First-principles data

Crystal, Space group, Case, Method, Remark, Net magnetic moment [μB/atom]
V₂AlO₆, No. 12, on the lattice of V2InO6, optPBE-vdW, -, 0.11
Ca3FeNb2O9, P-3m1, -, PBEsol, -, 0.27
Co₃Si, No. 194, -, PBEsol, -, 0.72
Cd₂IrO₄, No. 10, on the lattice of Mn2IrO4, r2SCAN, -, 0.14
MgZrCoIn, F-43m, on the lattice of MgZrIrIn, r2SCAN+rVV10, doubtful, 0.00
NaCuMnSe₂, No. 8, -, SOGGA11, -, 0.00
BaCrF₆, No. 225, on the lattice of SrCrF6, HSE12s, -, 0.25
MnFe₄Co₂Pd, No. 131, -, HSE06, -, 2.66
Ti₃Fe₄, No. 139, -, GAM, doubtful, 1.14
Zr2TaMn3, P4/mmm, +1.6% uniaxial strain along [001], r2SCAN, -, 0.91
ScMnPb, No. 62, -, r2SCAN, -, 0.00
MnCu₄Al₅, No. 123, -1.5% biaxial strain in the (100) plane, GAM, -, 0.23
RuTi₂O₆, No. 149, +1.5% biaxial strain in the (0001) plane, BLYP, -, 0.21
ScMnSi, No. 62, -, PBEsol, -, 0.00
Ni₂CoTaO₆, No. 146, -, OFR2, -, 0.40
VIr₄Fe₃, No. 139, -, PBEsol, not the ground state; doubtful: it relaxed to a cell whose proportions differ from the given one's by over 8%, 0.65
Mn₄CoRh₇Al₄, No. 215, on the lattice of Mn4CoCu7Al4, PBEsol, -, 1.01
NpH₂, No. 225, "+2.4% biaxial strain in the (001) plane, other dimensions held", r2SCAN, not the ground state, 1.25
SnReSSe₃, No. 6, -, HSE06, -, 0.35
Ta₃Ni, No. 223, on the lattice of Ta3Pd, r2SCAN+rVV10, -, 0.00
Co₂VSi₂, No. 139, on the lattice of Co2ZrSi2, MS1, -, 0.48
Na₂FeRuS₆, No. 148, -, LDA, -, 0.22
Sc₅Fe₄Cu, No. 123, -, PBEsol, -, 0.18
double perovskite Sr₂CrSbO₆, No. 12, spins parallel, r2SCAN, -, 0.30
SmAsSe, No. 129, "-3.6% biaxial strain in the (001) plane, other dimensions held", PBEsol, -, 1.69
Ca₂RuAgO₆, No. 146, -, PBEsol, -, 0.10
PtNi₄In, No. 187, -, LDA, doubtful: the smearing may have much effect on the result, 0.00
ReF₆, No. 148, on the lattice of MnF6, r2SCAN+D3(BJ), -, 0.14
TaTiCo₂, No. 47, Pmmm order, PBEsol, doubtful, 0.23
ordered MoReS₁.₅Te₂.₅, No. 156, at 1.5 GPa, HSE03, -, 0.08
NiPtAuZn, No. 123, spins ferromagnetic, LDA, -, 0.00
Cr₃FeS₄, No. 121, on the lattice of Cu3FeS4, PBEsol, doubtful, 0.91